When C20H34N6NiO4 (P-1, No. 2) is calculated with r2SCAN+rVV10 shifted to the HSE06 gap, the principal refractive index at 589 nm (31° from a) is 1.59, the 589 nm refractive index along an indicatrix axis inclined at 27° to b is 1.73 and the refractive index n for 589 nm light polarised at 35° to the c axis is 1.74.
We ran r2SCAN meta-GGA on Pd15Mg4Ca (P4/mmm, No. 123) and found that its nearest-neighbour bond length d(Mg–Pd) is 2.76 Å, its Pd–Pd nearest-neighbor distance is 2.76 Å and its nearest-neighbour bond length d(Ca–Pd) is 2.81 Å.
When NiPtSn (P21/m) is calculated with r2SCAN meta-GGA, the mean Ni Bader volume is 11.7 Å3, the mean Pt Bader volume is 19.9 Å3 and the mean Sn Bader volume is 15.3 Å3.
We ran r2SCAN+U on Co3Cu2O8 (P-1, No. 2) and found that its formation enthalpy is -0.90 eV/atom.
We ran r2SCAN+rVV10 on RbBr6Cl (P1, No. 1) and found that its density of states effective mass for electrons is 15 m_0, its CB effective density of states at 300 K is 1.5e+21 cm^-3, its energy separation between the two lowest conduction bands is 0.30 eV, its effective mass of a hole (m*_h) is 4.3 m_0, its hole density-of-states effective mass is 6.7 m_0 and its 300 K effective density of valence-band states N_V is 4.4e+20 cm^-3.
We ran r2SCAN + spin-orbit coupling on InLiRb2P2 (Ibam, No. 72) and found that its VB spin splitting is 0.00 meV, its VB spin-splitting coefficient α is 0.00 eV Å, its spin splitting Δ_CB is 0.00 meV and its conduction-band spin-splitting coefficient α is 0.00 eV Å.
When V10Ge6C (P-31m, No. 162) is calculated with r2SCAN meta-GGA, the V 3d projected DOS at the Fermi level (states/eV per V atom) is 1.09, the Ge 4s projected DOS at the Fermi level (states/eV per Ge atom) is 0.005, the Ge 4p projected DOS at the Fermi level (states/eV per Ge atom) is 0.071 and the C 2p projected DOS at the Fermi level (states/eV per C atom) is 0.032.
When Mn3Co3Sb2O16 (P1, No. 1) is calculated with r2SCAN+U, the m_e* at 5° from b is 23 m_0.
We ran r2SCAN meta-GGA on Al3Au6Y2 (R-3c, No. 167) and found that its V/N is 19.2 Å³/atom.
When C9H12BrNO3S (P-1) is calculated with r2SCAN+rVV10, the mean Bader charge on carbon atoms is 0.13 e, the mean Bader charge on hydrogen atoms is 0.08 e, the mean Bader charge on oxygen atoms is -1.28 e, the mean Bader charge on nitrogen atoms is -1.37 e, the mean Bader charge on sulfur atoms is 3.17 e and the mean Bader charge on bromine atoms is -0.14 e.
We ran r2SCAN+rVV10 on Hg2NBr (P63/mmc, No. 194) and found that its conduction-band effective mass is 0.30 m_0.
When CuPtCa2 (P21/m, No. 11) is calculated with r2SCAN meta-GGA (remark: metallic, and in good metals electrons carry most of the heat), the Pugh's ratio B/G is 1.99, the longitudinal wave speed c_L is 3.83 km/s, the transverse sound velocity is 2.10 km/s, the average sound velocity is 2.34 km/s, the Debye temperature θ_D is 245 K and the amorphous limit of the lattice thermal conductivity is 0.55 W/mK.